When subsurface interstitial S beneath the ferromagnetic Ni(100) surface (1.8 S/nm², most stable site at a depth of 2.15–4.3 Å) is calculated with rev-vdW-DF2 (remark: a host atom moved far off its site), the smallest of the three sulfur vibration frequencies in the rigid-lattice approximation is 272 1/cm, the intermediate frequency among the three frozen-host vibrational modes of the sulfur atom is 278 1/cm and the frozen-host frequency of the hardest of the three vibrational modes of the sulfur atom is 402 1/cm.
We ran r²SCAN on one additional S atom incorporated in an amorphous Ti35Si22N43 matrix (in one cell, at the highest saddle of the easiest endless path, with nearby atoms Ti 2.26, Ti 2.28, Ti 2.33, Ti 2.33, N 2.38, Ti 2.38 Å away) (remark: a learned potential made the glass; no mode is imaginary here, as the unstable one also moves the host) and found that its lowest of the three local vibrational mode (LVM) frequencies of S in the frozen host is 307 1/cm, its partial-Hessian vibrational frequency (only the S atom displaced, middle of three modes) is 397 1/cm and its S vib. freq. (highest of 3, fixed host) is 461 1/cm.